| compound | symmetry | system | method | remark | result | lab value |
|---|---|---|---|---|---|---|
| alumotantite (aluminum orthotantalate) | - | (010) surface, film thickness 5.7 Å | PBE0@PBE | - | calculated E$_{g}$ 7.0 eV | - |
| Mn3Ge | Pm-3m | - | revPBE | - | N(E) within ~0.4 eV of E$_{F}$ 1.047 states/eV per atom; spin polarization near the Fermi level 45.97 %; maximum local spin moment 1.716 Bohr magnetons | Mn3Ge (D0_19, P63/mmc): ordered moment 2.4 μB (for Mn, 77 K, composition Mn3.4Ge) |
| Hf2PtNiSn2 | R3m | (11-20) surface, 4.4 Å film | PW91 | - | CBM depth below vacuum 3.7 eV | - |
| BiSbSeTe2 | R3m | sheet, 1 layer | PBE+D3(BJ) | - | mean NN distance 2.976 Å; thickness t measured between outermost atomic centres 7.379 Å; a-axis lattice constant 4.213 Å | - |
| tetragonal HfTaC$_{2}$ | P4/mmm | - | GGA-PBEsol | - | K$_{0}$ 301 GPa | - |
| L10 CuNi | - | Al$_{Ni}$, 1/16 substitution | GGA-PBEsol | - | a-axis lattice constant 2.476 Å; c 3.545 Å; average nearest-neighbor distance at the 12-coordinate dopant site 2.505 Å; relative change in mean atomic volume 0.811 % | - |
| rhombohedral InAlSb$_{2}$ | R3m | - | GGA-PBE | - | a-axis lattice constant 4.543 Å; c 22.26 Å | - |
| RuAsP | Pmn21 | (100) surface, 5.8 Å film | GGA-PBEsol | - | calculated E$_{g}$ 0.0 eV | bulk RuAsP (phase not stated): band gap 0.8 eV |
| YScAl4N6 | Pm | - | GGA-PBE | doubtful: it includes the strain energy of another functional's geometry | ΔE$_{mix}$ vs. P2/m YSc$_{5}$N$_{6}$ and P2/m YAl$_{5}$N$_{6}$ 81.39 meV per atom | - |
| (001)-oriented diamond cubic elemental silicon surface | Fd$\bar{3}$m | slab thickness 4.1 Å, H-passivated | HSE06@PBE | - | ionisation energy 6.1 eV | - |
| InAlPAs | P3m1 | (11-20) surface, 6.2 Å film | GGA-PBE | - | ionisation energy 5.4 eV | - |
| orthorhombic indium(II) selenide (InSe) | Pnnm | (010) surface, film thickness 5.6 Å | GGA-PBE | - | surface energy γ 0.5 J m⁻² | - |
| (11$\bar{2}$0)-oriented trigonal Ga$_{2}$NP surface | P3m1 | film thickness 7.1 Å | optB88-vdW | doubtful: it includes the strain energy of another functional's geometry | surface energy γ 0.5 J m⁻² | - |
| γ-HMnO$_{2}$ | P2$_{1}$/c | Cl$_{O}$ (3-fold site), 1/16 substitution | DFT-LDA | - | net spin magnetisation per cell 0.904 Bohr magnetons; maximum local spin moment 4.433 Bohr magnetons | - |
| rhombohedral Ca$_{2}$ZrHfO$_{6}$ | R3m | - | GGA-PBE | - | mean atomic volume 14 Å^3/atom | - |
| cubic CoAu$_{3}$ | Pm$\bar{3}$m | - | GGA-PBEsol | not the ground state | net magnetic moment μ 0.5 μB/atom | - |